HSE06+D3 run on triclinic Hf3Se3S2Te (P1) finished: theoretical band gap = 1.07 eV
mBEEF run on monoclinic Ag2Fe2SeTe3 (C2) (remark: not the ground state) finished: total magnetic moment per atom = 1.01 μB/atom